First-principles data

Ta4WC5, (100) film, about 14 Å thick ({211} on the underlying cubic axes)
functional: mBEEF
density of states within about 0.2 eV of the Fermi level: 0.418 states/eV per atom

CeSbTe (001) (space group P4/nmm, No. 129), 9.0 Å thin film
functional: PBEsol
mean distance to the nearest neighbour: 3.146 Å
distance between the film's outermost nuclei: 6.775 Å
shortest distance between two atoms: 3.053 Å

NiAs-type niobium monosulfide (10-10) (space group P63/mmc, No. 194), 14.1 Å thin film
functional: r²SCAN
mean distance to the nearest neighbour: 2.465 Å
distance between the film's outermost nuclei: 13.40 Å
shortest distance between two atoms: 2.347 Å

Cs3RbBr4 (space group Cmmm), Se substituting for Br (next to 5 Cs and 1 Rb), 1 in 16
functional: vdW-DF2
remark: doubtful: differences from other cells or methods may come from unequal k-meshes, smearings or other settings
largest spin moment on one atom: 0.487 μB

BiAgBa (11-20) (space group P-6m2, No. 187), 9.7 Å thin film
functional: PBEsol
surface energy: 0.67 J/m²

Cu2SiSe3 (space group Imm2, No. 44)
functional: vdW-DF3-opt1
computed band gap: 0.00 eV

Ni3PdCo (space group Imm2, No. 44)
functional: PBEsol
lattice constant a: 2.542 Å
lattice constant b: 3.510 Å
lattice constant c: 12.69 Å
density: 10.01 g/cm³
mean distance to the nearest neighbour: 2.426 Å
mean distance from Co to its 12 nearest neighbours: 2.530 Å

Co3RhRu2 (11-20) (space group P3m1, No. 156), 6.6 Å thin film
functional: r²SCAN
net magnetic moment: 1.19 μB per atom

CuIr (100) (space group C2/m, No. 12), 10.7 Å thin film
functional: HSE06
computed band gap: 0.00 eV

AlB2-type Ga2Ba (11-20), 17.5 Å thin film
functional: r²SCAN
work function: 3.10 eV

SnSrF6 (space group Fm-3m, No. 225)
functional: r²SCAN
remark: doubtful
hole mass (harmonic mean over directions): 6.085 m_e

Ga7Fe5Sc (space group Imm2, No. 44), neutral Fe on the Ga site (Fe_{Ga}) (next to 4 Fe, 9 Ga and 1 Sc), 26-atom host supercell
functional: r²SCAN
mean outward shift of the defect site's first shell of neighbours: -0.038 Å
largest shift of a host atom: 0.090 Å

Zn3Ta (0001) (space group P63/mmc, No. 194), 11.1 Å thin film
functional: r2SCAN+SOC
density of states within about 0.2 eV of the Fermi level: 0.524 states/eV per atom

NiCo2Rh (11-20) (space group P3m1, No. 156), 6.4 Å thin film
functional: r²SCAN
net magnetic moment: 1.39 μB per atom

BaNa4As2 (10-11) (space group R-3m, No. 166), 12.8 Å thin film
functional: HSE06
surface energy: 0.41 J/m²

ordered Zr0.8Ti0.2N (110) (space group I4/m, No. 87), 20.1 Å thin film
functional: HSE06
work function: 2.12 eV